First-principles data

formula; symmetry; theory; result
Y3Ir7Zn2; R-3m; r2SCAN; "average Bader volume per Y atom 14.3 Å3; average Bader volume per Ir atom 20.0 Å3; average Bader volume per Zn atom 12.1 Å3"
Rb2ICl; R-3m; r²SCAN+rVV10; "average Bader volume per Rb atom 29.8 Å3; average Bader volume per I atom 61.4 Å3; average Bader volume per Cl atom 41.6 Å3"